Computed values

compound  case  functional  remark  result
isolated system of one neutral beryllium atom and one neutral chlorine atom  lowest-energy state found, with respect to the isolated atoms  scalar-relativistic MP2  not checked against measurements  interaction energy (0.07 Å apart) 8843.6 eV; interaction energy (0.1 Å apart) 5260.5 eV; interaction energy (0.125 Å apart) 3707.6 eV; interaction energy (0.15 Å apart) 2751.5 eV; interaction energy (0.2 Å apart) 1685.2 eV; interaction energy (0.25 Å apart) 1119.1 eV
isolated system of one neutral lithium atom and one neutral lutetium atom  lowest-energy state found, with respect to the isolated atoms  scalar-relativistic r2SCAN  not checked against measurements  interaction energy (0.4 Å apart) 670.8 eV; interaction energy (0.45 Å apart) 480.9 eV; interaction energy (0.5 Å apart) 351.0 eV; interaction energy (0.6 Å apart) 197.8 eV; interaction energy (0.7 Å apart) 119.6 eV; interaction energy (0.8 Å apart) 75.89 eV
isolated system of one neutral potassium atom and one neutral vanadium atom  lowest-energy state found, with respect to the isolated atoms  scalar-relativistic ωB97M-V  not checked against measurements  interaction energy (0.2 Å apart) 8405.5 eV; interaction energy (0.25 Å apart) 5326.5 eV; interaction energy (0.3 Å apart) 3497.3 eV; interaction energy (0.35 Å apart) 2386.3 eV; interaction energy (0.4 Å apart) 1671.5 eV; interaction energy (0.45 Å apart) 1204.7 eV
isolated system of one neutral silver atom and one neutral bismuth atom  lowest-energy state found, with respect to the isolated atoms  scalar-relativistic PBE0  not checked against measurements  interaction energy (0.4 Å apart) 8578.7 eV; interaction energy (0.45 Å apart) 6006.6 eV; interaction energy (0.5 Å apart) 4352.6 eV; interaction energy (0.6 Å apart) 2453.0 eV; interaction energy (0.7 Å apart) 1424.4 eV; interaction energy (0.8 Å apart) 848.4 eV
isolated system of one neutral vanadium atom and one neutral arsenic atom  lowest-energy state found, with respect to the isolated atoms  scalar-relativistic MP2  not checked against measurements  interaction energy (0.6 Å apart) 695.9 eV; interaction energy (0.7 Å apart) 418.6 eV; interaction energy (0.8 Å apart) 263.0 eV; interaction energy (0.9 Å apart) 165.9 eV; interaction energy (1 Å apart) 104.4 eV; interaction energy (1.1 Å apart) 66.87 eV
isolated system of one neutral scandium atom and one neutral copper atom  lowest-energy state found, with respect to the isolated atoms  scalar-relativistic ωB97M-V  not checked against measurements  interaction energy (0.2 Å apart) 11229.6 eV; interaction energy (0.25 Å apart) 6841.2 eV; interaction energy (0.3 Å apart) 4393.1 eV; interaction energy (0.35 Å apart) 2974.0 eV; interaction energy (0.4 Å apart) 2108.8 eV; interaction energy (0.45 Å apart) 1539.9 eV
an isolated pair of neutral P and Cs atoms  lowest electronic state found, relative to the separate atoms  scalar-relativistic Hartree-Fock  not checked against measurements  interaction energy (0.25 Å apart) 8621.4 eV; interaction energy (0.3 Å apart) 5751.5 eV; interaction energy (0.35 Å apart) 3916.8 eV; interaction energy (0.4 Å apart) 2748.6 eV; interaction energy (0.45 Å apart) 2000.8 eV; interaction energy (0.5 Å apart) 1505.7 eV
isolated system of one neutral barium atom and one neutral hafnium atom  lowest-energy state found, with respect to the isolated atoms  scalar-relativistic PBE0  not checked against measurements; lacks spin-orbit coupling, which matters here  interaction energy (1.8 Å apart) 12.20 eV; interaction energy (2 Å apart) 4.994 eV; interaction energy (2.2 Å apart) 1.537 eV; interaction energy (2.4 Å apart) 0.122 eV; interaction energy (2.6 Å apart) -0.558 eV
isolated system of one neutral mercury atom and one neutral lead atom  lowest-energy state found, with respect to the isolated atoms  scalar-relativistic Hartree-Fock  not checked against measurements  interaction energy (0.45 Å apart) 8459.3 eV; interaction energy (0.5 Å apart) 5916.0 eV; interaction energy (0.6 Å apart) 3154.9 eV; interaction energy (0.7 Å apart) 1809.0 eV; interaction energy (0.8 Å apart) 1078.1 eV; interaction energy (0.9 Å apart) 664.6 eV
isolated system of one neutral fluorine atom and one neutral thallium atom  lowest-energy state found, with respect to the isolated atoms  scalar-relativistic LDA  not checked against measurements  interaction energy (0.6 Å apart) 623.6 eV; interaction energy (0.7 Å apart) 361.8 eV; interaction energy (0.8 Å apart) 217.6 eV
isolated system of one neutral chromium atom and one neutral zinc atom  lowest-energy state found, with respect to the isolated atoms  scalar-relativistic CCSD(T)  not checked against measurements  interaction energy (1.3 Å apart) 25.71 eV; interaction energy (1.4 Å apart) 17.11 eV; interaction energy (1.5 Å apart) 11.50 eV; interaction energy (1.6 Å apart) 7.738 eV; interaction energy (1.8 Å apart) 3.386 eV; interaction energy (2 Å apart) 1.307 eV
isolated system of one neutral manganese atom and one neutral hafnium atom  lowest-energy state found, with respect to the isolated atoms  scalar-relativistic CCSD(T)  not checked against measurements; lacks spin-orbit coupling, which matters here; less sure, as one determinant describes the pair poorly  interaction energy (1.3 Å apart) 23.21 eV; interaction energy (1.4 Å apart) 12.94 eV; interaction energy (1.5 Å apart) 7.191 eV; interaction energy (1.6 Å apart) 4.377 eV; interaction energy (1.8 Å apart) 1.318 eV